Cu2GaAsSe4 (I-4); PET-OMat-S+D3(BJ) (machine-learned potential); volume: 23 Å³/atom
trigonal CSiTiV (No. 164); r²SCAN; volume: 12 Å³/atom
Mg3LuAl2N3O3 (C2/m); r²SCAN+D3(BJ); volume: 10 Å³/atom
cubic Al3Pu; PET-OMat-S (machine-learned potential); volume: 19 Å³/atom
hexagonal AuBaP (No. 187), ε_[0001] = +0.5%, uniaxial; r²SCAN; volume: 26 Å³/atom
In2AlSb3 (Cmcm); PBEsol; volume: 25 Å³/atom
orthorhombic Ce2Cl5O2 (No. 65); r²SCAN; volume: 27 Å³/atom
Al2SnS4 (Cmcm); PBEsol; volume: 18 Å³/atom